First-principles data

Within r2SCAN meta-GGA, the (10-11) surface of V4Cr intermetallic in R-3m (10.3 Å slab) is found to have a mean distance to the nearest neighbour of 2.416 Å, a distance between the film's outermost nuclei of 9.209 Å and a shortest distance between two atoms of 2.278 Å.
Within r2SCAN+rVV10, a two-dimensional crystal of SnGeO3 in R-3 (2 monolayers) is found to have a mean distance to the nearest neighbour of 1.935 Å, a height between the outermost atoms of 11.38 Å and a mean spacing of the layers of 6.975 Å.
an YScMn2CSi2(010) slab in Cm (3.7 Å slab) was studied in r2SCAN meta-GGA, where its mean distance to the nearest neighbour equals 2.120 Å, its distance between the film's outermost nuclei equals 2.277 Å and its shortest distance between two atoms equals 1.848 Å.
The (110) surface of Ta5Fe in P4/mmm (9.0 Å film) was studied in r2SCAN meta-GGA, where its mean distance to the nearest neighbour equals 2.677 Å, its distance between the film's outermost nuclei equals 6.787 Å and its shortest distance between two atoms equals 2.549 Å.
The (110) surface of Pd2CuAl3 in P4/mmm (8.6 Å film) was studied in r2SCAN meta-GGA, where its mean distance to the nearest neighbour equals 2.564 Å, its distance between the film's outermost nuclei equals 6.539 Å and its shortest distance between two atoms equals 2.517 Å.
a Co2Ni2GeSi3(110) slab in Fmm2 (8.8 Å slab) was studied in DFT (PBEsol), where its mean distance to the nearest neighbour equals 2.301 Å, its distance between the film's outermost nuclei equals 7.061 Å and its shortest distance between two atoms equals 2.232 Å.
Within r2SCAN meta-GGA, the (001) surface of Au2Ag8In intermetallic in C2/m (12.5 Å slab) is found to have a mean distance to the nearest neighbour of 2.838 Å, a distance between the film's outermost nuclei of 11.74 Å and a shortest distance between two atoms of 2.798 Å.
The (010) surface of calcium manganese bismuth oxide Ca2MnBiO6 in C2/m (11.1 Å slab) was studied in r2SCAN meta-GGA (remark: not the ground state), where its mean distance to the nearest neighbour equals 2.000 Å, its distance between the film's outermost nuclei equals 10.34 Å and its shortest distance between two atoms equals 1.680 Å.
A sheet of NbSiSe in P4/nmm (3 layers) was studied in r2SCAN+D3(BJ), where its mean distance to the nearest neighbour equals 2.583 Å, its height between the outermost atoms equals 25.15 Å and its mean spacing of the layers equals 9.358 Å.
a Zr2Ni2GeSb(110) slab in I-42d (8.4 Å slab) was studied in r2SCAN meta-GGA, where its mean distance to the nearest neighbour equals 2.498 Å, its distance between the film's outermost nuclei equals 6.877 Å and its shortest distance between two atoms equals 2.417 Å.
a Cd2HgSSe2(100) slab in Cmc2_1 (12.8 Å slab) was studied in HSE06 hybrid DFT, where its mean distance to the nearest neighbour equals 2.567 Å, its distance between the film's outermost nuclei equals 11.10 Å and its shortest distance between two atoms equals 2.507 Å.
Within DFT (PBEsol), a HgGeSe(100) slab in P2_1/m (3.9 Å slab) is found to have a mean distance to the nearest neighbour of 2.687 Å, a distance between the film's outermost nuclei of 2.192 Å and a shortest distance between two atoms of 2.578 Å.
Within r2SCAN meta-GGA, the (10-10) surface of Zr3IrRh2Zn3 in P-62m (12.6 Å film) is found to have a mean distance to the nearest neighbour of 2.628 Å, a distance between the film's outermost nuclei of 10.66 Å and a shortest distance between two atoms of 2.578 Å.
The (100) surface of vanadium iridium telluride V2IrTe6 in C2/m (9.6 Å slab) was studied in r2SCAN meta-GGA, where its mean distance to the nearest neighbour equals 2.677 Å, its distance between the film's outermost nuclei equals 8.734 Å and its shortest distance between two atoms equals 2.664 Å.
The (001) surface of uranium rhodium carbide U2RhC2 in I4/mmm (6.2 Å slab) was studied in DFT (PBEsol), where its mean distance to the nearest neighbour equals 2.258 Å, its distance between the film's outermost nuclei equals 4.274 Å and its shortest distance between two atoms equals 2.137 Å.
The (10-10) surface of MgNi in P63/mmc (8.6 Å film) was studied in r2SCAN meta-GGA, where its mean distance to the nearest neighbour equals 2.488 Å, its distance between the film's outermost nuclei equals 7.147 Å and its shortest distance between two atoms equals 2.235 Å.